DFT results

Calculations on a surface Zn atom (bonded to 4 S; 2.0 Å below the surface's top heavy atom; one of 6 alike) of zinc-blende ZnS(110), with one H2S for each top Zn, a third of them split into SH and H with r2SCAN+rVV10 (remark: the surface is metastable, as it has a lower form) yield a shortest Zn–S bond length of 2.29 Å and a longest Zn–S bond length of 2.45 Å.